Computed values

Formula, Space group, Functional, Remark, Result
SrLaMgNbO6, "I-4, #82", r2SCAN shifted to the HSE06 gap, -, direct optical absorption onset E_onset at 1 μm⁻¹ 5.34 eV; theoretical offset of the absorption onset above the band gap 0.18 eV; direct optical absorption onset E_onset at 10 μm⁻¹ 5.49 eV; direct contribution to the absorption coefficient at 589 nm 0.00 per μm; limiting efficiency of a 0.5-micrometre-thick solar cell based on the direct absorption spectrum 0.0 %
Pt4Au5, I4/mmm, DFT (r2SCAN), "metallic, and in good metals electrons carry most of the heat", Pugh ratio (K/G) 6.02; longitudinal sound velocity vL 3.50 km/s; transverse acoustic velocity 1.29 km/s; average sound velocity 1.47 km/s; θD 172 K; theoretical minimum κL 0.52 W/(m K)
Mg3Ag12In, P4/mmm, DFT (r2SCAN), -, colour parameter L* 90; a* value 7; b* 13; metric chroma C*ab 15
C5H8S2, "P2_1/c, #14", r2SCAN+rVV10, -, Pugh ratio (K/G) 1.67; longitudinal sound velocity vL 3.91 km/s; transverse acoustic velocity 2.26 km/s; average sound velocity 2.51 km/s; θD 350 K; theoretical minimum κL 1.0 W/(m K)
BaCuSiTe3, "Pc, #7", r2SCAN+rVV10, -, average Bader volume of Ba 28.2 Å³; average Bader volume of Cu 16.1 Å³; average Bader volume of Si 16.1 Å³; average Bader volume of Te 41.8 Å³
Sr4AuO6, "R-3c, #167", DFT (r2SCAN), -, V/N 15 A^3/atom
CaZrNi2As2, P63/mmc, DFT (r2SCAN), -, colour parameter L* 70; a* value 0.00; b* 4; metric chroma C*ab 4
NbNi4Ru, "F-43m, #216", DFT (r2SCAN), -, Js 0.35 T; spin polarisation at the Fermi level -33 %
C18H20N2NiO4, "P-1, #2", hybrid DFT (HSE06), -, theoretical Eg (direct) 3.28 eV; theoretical energy gap including spin-orbit interaction 3.25 eV
Ca2Pt3InGe4, "P-4m2, #115", DFT (r2SCAN), -, zz component of the Ca electric-field-gradient tensor in its principal axis system 1.31 ×10²¹ V/m²; η of the EFG at Ca 0.28; abs(CQ) for Ca 1.29 MHz; maximum calcium nuclear quadrupole resonance (NQR) frequency 0.275 MHz; zz component of the In electric-field-gradient tensor in its principal axis system -5.97 ×10²¹ V/m²; η of the EFG at In 0.00
CuRh2F11, "Iba2, #45", r2SCAN+rVV10, -, E_above_hull 83 meV/atom; energy of cohesion 3.44 eV per atom; ρ 4.15 g/cm^3
Li4NBr, "R-3m, #166", r2SCAN shifted to the HSE06 gap, -, direct optical absorption onset E_onset at 1 μm⁻¹ 2.98 eV; theoretical offset of the absorption onset above the band gap 0.20 eV; direct optical absorption onset E_onset at 10 μm⁻¹ 3.78 eV; direct contribution to the absorption coefficient at 589 nm 0.00 per μm; limiting efficiency of a 0.5-micrometre-thick solar cell based on the direct absorption spectrum 4.3 %
MgTiMo(PO4)3, "R3c, #161", r2SCAN+U, -, zz component of the Mg electric-field-gradient tensor in its principal axis system -0.84 ×10²¹ V/m²; η of the EFG at Mg 0.00; abs(CQ) for Mg 4.03 MHz; maximum magnesium nuclear quadrupole resonance (NQR) frequency 1.21 MHz; zz component of the Ti electric-field-gradient tensor in its principal axis system 0.151 ×10²¹ V/m²; η of the EFG at Ti 0.00
TaNb3Ga2, "Cmmm, #65", DFT (r2SCAN), -, C44 95.5 GPa; C55 125 GPa; C66 69.9 GPa
V2Ga3Al4, "C2/m, #12", DFT (r2SCAN), -, (ρλ)_max (worst transport axis) 35.1 ×10⁻¹⁶ Ω m²
Li8Sb2Se, "Immm, #71", DFT (r2SCAN), -, n(Sb 5s) per atom summed over filled states 1.6; band center ε_5s − E_VBM of occupied Sb states -8.59 eV; n(Sb 5p) per atom summed over filled states 4.9; band center ε_5p − E_VBM of occupied Sb states -1.64 eV; n(Se 4p) per atom summed over filled states 5.3; band center ε_4p − E_VBM of occupied Se states -3.25 eV
Ba(O2)3, "C2/c, #15", r2SCAN shifted to the HSE06 gap, -, n(0) 2.12; optical dielectric constant 4.49; refractive index at 589 nm 1.17; long-wavelength birefringence 0.381; birefringence Δn at 589 nm 0.700; direct optical absorption onset E_onset at 1 μm⁻¹ 1.32 eV
Rh3BSb, "P-1, #2", DFT (r2SCAN), -, "real part of the relative permittivity at 633 nm 0.22; optical dielectric constant (imaginary part, 633 nm) 22"
Rb2Cu3InF12, "C2/m, #12", DFT (r2SCAN), -, average Rb Bader charge 0.94 e; average Cu Bader charge 1.56 e; average In Bader charge 2.19 e; average F Bader charge -0.73 e
CsUOBr4, "C2/m, #12", r2SCAN+rVV10, -, electron DOS mass mde 12 m0; Nc at 300 K 1.1e+21 cm^-3; energy of the next same-spin conduction band above the lowest conduction band 0.02 eV; hole DOS effective mass 30 m0; effective DOS Nv (T = 300 K) 4.1e+21 cm^-3; spacing between the uppermost valence band and the next one of like spin 0.59 eV
Mg4Ni3Pd, R-3m, DFT (r2SCAN), -, average Bader volume of Mg 5.4 Å³; average Bader volume of Ni 21.9 Å³; average Bader volume of Pd 26.6 Å³
FeNi2Zn, P4/mmm, DFT (r2SCAN), -, heat of formation -0.2 eV per atom
CuInHfSe2S, "Cmcm, #63", r2SCAN shifted to the HSE06 gap, -, index of refraction along a at a wavelength of 589 nm 3.65; index of refraction along b at a wavelength of 589 nm 3.53; refractive index for 589 nm light polarised parallel to the c-axis 4.09
LaFeAl, "C2/m, #12", DFT (r2SCAN), -, C46 5.8 GPa